{"compound": "bond scission in SiBr₂N(CH₃)₂* giving N(CH₃)₂* and SiBr₂* on C49-TiSi₂(021) terminated by Si atoms (lattice constants a < c < b)", "method": "harmonic transition-state theory on rev-vdW-DF2", "remark": "this method missed its lab check on barriers", "log10 of the rate constant of the forward reaction in s⁻¹ at 200 °C": 9.5, "log10 of the rate constant of the forward reaction in s⁻¹ at 300 °C": 10.1, "log10 of the rate constant of the forward reaction in s⁻¹ at 400 °C": 10.6, "300 °C reverse rate constant per site at unit coverages, log10(k/s⁻¹)": 7.1}
{"compound": "Sc₅Sn₃", "space_group": "P6₃/mcm", "system": "r2SCAN structure", "method": "PBEsol + Boltzmann transport with a constant mean free path", "remark": "not checked against measurements", "transverse Lorentz-force magnetoresistance Δρ/ρ (mean over three axes, B × MFP = 100 T nm) [%]": 2.5, "transverse Lorentz-force magnetoresistance Δρ/ρ (mean over three axes, B × MFP = 1000 T nm) [%]": 57, "orbital magnetoresistance with field parallel to current (average of three axes, B times mean free path = 100 T nm) [%]": 1.0, "orbital magnetoresistance with field parallel to current (average of three axes, B times mean free path = 1000 T nm) [%]": 19}
{"compound": "Ta(NMe2)5 adsorbed on amorphous Al2O3 with 7.2 OH per nm²", "system": "coverage 0.45 per nm², intact", "method": "r²SCAN+rVV10", "remark": "partly dissociated, with a bond stretched by over 18%; one small patch, and a learned potential made the glass; the surface is metastable, as it has a lower form; at best metastable, as a reacted form is lower in r2SCAN+rVV10; a bond of the surface opens", "d_min(Ta_ads-O_surf) [angstrom]": 2.10, "d_min(N_ads-Al_surf) [angstrom]": 2.00, "largest change in Ta–N bond distance upon adsorption [angstrom]": 0.388, "largest change in C–N bond distance upon adsorption [angstrom]": 0.022, "largest change in C–H bond distance upon adsorption [angstrom]": -0.016}
{"compound": "the aqueous equilibrium [Au(H2O)2]⁺ + C6H5N3 ⇌ [Au(C6H5N3)(H2O)]⁺ + H2O", "system": "ligand, in any protonation state: benzotriazole", "method": "ωB97M-V/C-PCM//B3LYP-D4 with no outer waters", "remark": "the same calculation in ωB97M-V/SMD missed its lab check", "log10 K_assoc at T = 25 °C": 10.8}